Calculated properties

r²SCAN on HSE06 geometries gives Mg on B's site next to a vacancy of N in BN in F-43m (charge -1, spin 1/2, about Cs symmetry, nucleus: B with 4 N at 1.56 Å, 2.46 Å from the atom with the most spin) (remark: in a test radical the isotropic part was over 25% off the all-electron value) a ¹¹B isotropic HFCC of 14.8 MHz and a dipolar hyperfine coupling T of ¹¹B (A∥ = a_iso + 2T) of 1.34 MHz.